Computed values

Q: What does r²SCAN give for cubic cobalt sulfide CoS₂(201) in Pa3̄, cubic?
A: The γ_surf is 0.84 J m⁻².

Q: What does r²SCAN+rVV10 give for the (100) surface of orthorhombic Y₂Rh₃AuHg₂ intermetallic in Pmmm, orthorhombic?
A: The γ_surf is 1.66 J m⁻².

Q: What does r²SCAN+rVV10 give for the (001) surface of CdBr2Cl3 in P1 (remark: may be polar)?
A: The γ_surf is 0.22 J m⁻².

Task: estimate the r²SCAN result for orthorhombic Y₂BC₂H(111) in Pnma, orthorhombic (remark: may be polar).
Answer: γ_surf 1.48 J m⁻²

Q: What does r²SCAN give for the (311) surface of Co2Rh in Fd-3m?
A: The γ_surf is 2.41 J m⁻².

Q: What does r²SCAN give for the (112) surface of YCoC in P42/mmc?
A: The γ_surf is 2.07 J m⁻².

Q: What does r²SCAN give for cubic lithium cobalt chromium sulfide LiCoCr₄S₈(100) in F4̄3m, cubic?
A: The γ_surf is 0.59 J m⁻².

Q: What does r²SCAN give for the (102) surface of Ag2ScInTe4 in I-4?
A: The γ_surf is 0.30 J m⁻².

Task: estimate the r²SCAN result for the (101̄0) surface of hexagonal Sc₃Pt₂In₃ intermetallic in P6̄2m, hexagonal.
Answer: γ_surf 1.31 J m⁻²

Q: What does r²SCAN give for the (10-1) surface of InGaSnO5 in P2/m?
A: The γ_surf is 0.98 J m⁻².

Task: estimate the r²SCAN result for ilmenite NaSbO₃(0001).
Answer: γ_surf 0.35 J m⁻²

Task: estimate the r²SCAN result for the (202̄1) surface of hexagonal Ti₂Cu₃Al intermetallic in P6₃/mmc, hexagonal.
Answer: γ_surf 2.03 J m⁻²

Task: estimate the r²SCAN result for rhombohedral indium vanadium fluoride InVF₆(112̄3) in R3̄, rhombohedral.
Answer: γ_surf 0.65 J m⁻²

Task: estimate the r²SCAN result for tetragonal cobalt aluminum silicide Co₆AlSi(100) in P4/mmm, tetragonal.
Answer: γ_surf 2.14 J m⁻²

Task: estimate the r²SCAN result for cubic lithium tantalum chloride Li₆Ta₃Cl₁₃(110) in Fm3̄m, cubic.
Answer: γ_surf 0.15 J m⁻²

Q: What does r²SCAN+rVV10 give for the (012) surface of orthorhombic CoO(OH) in Pmn2₁, orthorhombic (treated as non-magnetic) (remark: may be polar)?
A: The γ_surf is 2.07 J m⁻².